| formula | case | functional | remark | shortest bond length between an Cl atom of the adsorbate and an Ta atom of the surface [angstrom] |
|---|---|---|---|---|
| distorted cubic TaN(100), bare, with adsorbed WCl$_{6}$ | coverage 0.65 per nm², intact | vdW-DF2 | the thin slab distorts; the surface is metastable, as it has a lower form; at best metastable, as a reacted form is lower in r2SCAN+rVV10 | 2.54 |